r2SCAN meta-GGA gives TmCo3B2 [P6/mmm] a hyperbolic window width of 0.00 eV and an average interband ε₂ between 800 and 2500 nm of 34.

r2SCAN meta-GGA gives Li2LaYSe4 [P2/m] an occupation n_5d per La atom of 1.8, an occupation n_4f per La atom of 0.2, a normalized first moment of the occupied La 4f projected density of states about the VBM of -1.02 eV, an occupation n_4d per Y atom of 1.8, an occupation n_4p per Se atom of 4.9 and a normalized first moment of the occupied Se 4p projected density of states about the VBM of -1.64 eV.